Calculations on GdCo3O6 (C2/m) with r²SCAN+U yield a magnetic moment of 0.70 μB per atom. Calculations on Tl3FeCl6 (Cmc21) with r²SCAN+U+rVV10 yield a magnetic moment of 0.00 μB per atom. With r²SCAN+rVV10, we obtain for Na2InNpSe4 (P2/m) a magnetic moment of 0.49 μB per atom. Calculations on V4O3F9 (#1) with r²SCAN+U yield a magnetic moment of 0.31 μB per atom.